Computed values

We ran AM05 on orthorhombic BaCaMg (space group Imma, no. 74) and found that its density of states within about 0.2 eV of the Fermi level is 1.225 states/eV per atom.
When Li2GaVO4 (space group I-4) is calculated with HSE, the lowest optical phonon at the zone centre (negative if imaginary) is 213.7 cm⁻¹.